CCSD(T) with measured sublimation enthalpies run on the reaction WF6(g) + 3 H2(g) → W(s) + 6 HF(g) finished: ΔH_rxn(298 K) = 1.75 eV
ωB97M(2) with measured sublimation enthalpies run on the reaction Ir(CH2CHCH2)(CO)3(g) + 9 H2O(g) → Ir(s) + 6 CO2(g) + 23/2 H2(g) (remark: the same calculation in ωB97M-V missed its lab check) finished: ΔH_rxn(298 K) = 2.63 eV
ωB97M-V with measured sublimation enthalpies run on reaction 5/2 Al(C2H5)3(g) + 1/2 [RuF5]2(g) → Ru(s) + 5/2 Al(C2H5)2F(g) + 5/2 C2H4(g) + 5/2 HF(g) (remark: this method missed its lab check) finished: ΔH_rxn(298 K) = -6.36 eV
ωB97M-V with measured sublimation enthalpies run on reaction Cu(hfac)(cod)(g) + Zn(C2H5)2(g) → Cu(s) + Zn(C2H5)(hfac)(g) + cod(g) + 1/2 C2H4(g) + 1/2 C2H6(g), cod: 1,5-cyclooctadiene, hfac: hexafluoroacetylacetonate (remark: this method missed its lab check) finished: ΔH_rxn(298 K) = -0.85 eV
ωB97M-V with measured sublimation enthalpies and rev-vdW-DF2's formation energy of the solid run on the reaction MoBr4(g) + 6 Si2Cl6(g) → MoSi2(s) + 4 SiBrCl3(g) + 6 SiCl4(g) (remark: this method missed its lab check) finished: ΔH_rxn(298 K) = -5.74 eV
ωB97M-V with measured sublimation enthalpies run on reaction NiCp2(g) + 10 HCOOH(g) → Ni(s) + 20 CO(g) + 15 H2(g) (remark: this method missed its lab check) finished: ΔH_rxn(298 K) = 13.79 eV
CCSD(T) with measured sublimation enthalpies and rev-vdW-DF2's formation energy of the solid run on reaction TiCpCl3(g) + Si3H8(g) → TiSi2(s) + CpH(g) + SiCl2(g) + 3 H2(g) + HCl(g) finished: ΔH_rxn(298 K) = 2.05 eV
CCSD(T) with measured sublimation enthalpies and rev-vdW-DF2's formation energy of the solid run on reaction Sc(MeCp)3(g) + 3 SiH2I2(g) → ScSi(s) + 3 cyclo[C(CH2)CHCHCHCH](g) + 2 SiHI3(g) + 7/2 H2(g) finished: ΔH_rxn(298 K) = 5.25 eV